We ran r2SCAN on Ru2CoCu in Pmm2 and found that its calculated band gap E$_{g}$ is 0.00 eV.